DFT results

| Formula | Case | Method | Remark | Initial-state chemical shift of the O 1s binding energy from its mean in the defect-free film [eV] | Initial-state O 1s core-level shift (CLS) from the same atom's binding energy in the pristine structure [eV] |
|---|---|---|---|---|---|
| underdense amorphous InGaZnO4 of density 5.24 g/cm³ | O atom (bonded to 2 Ga and 1 Zn; 3.71 Å from the defect) at interstitial H (charge -1; as a hydroxyl; nearest metals Ga at 2.5 Å, In at 2.8 Å, Zn at 3.1 Å, Ga at 3.2 Å and Zn at 5.4 Å) | r2SCAN | not checked against measurements; a learned potential made the glass; it may ionize in a larger cell; metals trap two of the electrons, and in HSE06 such forms are almost never as stable as charge +1; includes a lasting rearrangement of the glass; without the cell's charged background, about 0.2 eV higher per unit of positive charge; with the core hole its sign may differ | 0.47 | 0.40 |